Calculated properties

YSeH (P-6m2), (11-20) surface, 9.5 Å film | HSE06@PBE | calculated Eg (direct): 2.524 eV
SiGe (Pmma), (100) surface, 5.9 Å film, hydrogen-capped | DFT-PBE | calculated Eg (direct): 1.559 eV